Computed values

scalar-relativistic MP2 predicts that an isolated La⁰–Pb⁰ atom pair (lowest electronic state found, relative to the separated-atom limit) (remark: not checked against measurements) has a pair potential V(r) at r = 1.1 Å of 251.1 eV.
scalar-relativistic ωB97M-V predicts that an isolated Lu⁰–Ta⁰ atom pair (lowest electronic state found, relative to the separated-atom limit) (remark: not checked against measurements; lacks spin-orbit coupling, which matters here) has a pair potential V(r) at r = 1.1 Å of 155.1 eV, a pair potential V(r) at r = 1.2 Å of 96.14 eV, a pair potential V(r) at r = 1.3 Å of 60.52 eV, a pair potential V(r) at r = 1.4 Å of 37.80 eV, a pair potential V(r) at r = 1.5 Å of 23.24 eV and a pair potential V(r) at r = 1.6 Å of 14.08 eV.